1. Mn₃Cr₂S₆ (space group No. 164): r2SCAN+rVV10 (remark: the magnetic order is undecided) total magnetic moment per atom 1.00 Bohr magnetons per atom